r²SCAN+rVV10 run on Cs2PoBr2Cl4 (I4/mmm) (remark: doubtful: it includes the strain energy of another functional's geometry) finished: mixing energy relative to Cs2PoBr6 and Cs2PoCl6 in the Fm-3m structure = 3.365 meV per atom